First-principles data

- Cd(OH)(H2O)2–TeH + H3O⁺(aq) (Cd–Te acid hydrolysis, CdTe cluster model), reactants plus 3 explicit H2O, etchant conc. 1 M, hydrolysis route: ωB97M-V/C-PCM//B3LYP-D4 (remark: this method missed its lab check; the metal has fewer neighbors than in many solids, so may react far more easily than its film; the metal may hold too few waters; ωB97M-V's barriers on metals are below measured ones) Gibbs free energy barrier at 25 °C (largest rise from the reactants or any preceding minimum) 42.3 kJ mol⁻¹, log₁₀(k_TST/s⁻¹) per bond (25 °C, [etchant] = 1 M) 5.4
- reaction Si(OH)3-SiF3 + H2O (Si-Si cleavage, aqueous, Si cluster model), in pure water, 3 extra waters treated explicitly, associative pathway other than the most favorable one found: ωB97M-V/C-PCM//B3LYP-D4 (remark: this method missed its lab check) Gibbs free energy barrier at 25 °C (largest rise from the reactants or any preceding minimum) 64.9 kJ mol⁻¹
- cleavage of the Ta–O bond by aqueous OH⁻ in the TaO(OH)2-OTaO(OH)2 cluster model of Ta2O5, no further explicit solvent waters, etchant at 1 M, hydrolysis pathway: r2SCAN-D4/SMD//B3LYP-D4 (remark: this method missed its lab check; rough, as its top isn't a saddle; the metal has fewer neighbors than in many solids, so may react far more easily than its film; the metal may hold too few waters; with so few waters the barrier may be far off; ωB97M-V's barriers on metals are below measured ones; forms with a further bridge, which can be much lower, were left out) Gibbs free energy barrier at 25 °C (largest rise from the reactants or any preceding minimum) 60.9 kJ mol⁻¹, log₁₀(k_TST/s⁻¹) per bond (25 °C, [etchant] = 1 M) 2.1
- the aqueous cleavage of the Si-C bond of SiF3-CH=CH2 (a cluster model of a low-k film, as made or after a plasma) by acid hydrolysis with H3O⁺, 3 further explicit waters, etchant at 1 mol/L, an alternative to the lowest path found, associative path: LC-ωPBE-D3(BJ)/SMD//B3LYP-D4 (remark: this method missed its lab check; probably too high, as the hydronium must stay beside the bond) Gibbs free energy barrier at 25 °C (largest rise from the reactants or any preceding minimum) 148.8 kJ mol⁻¹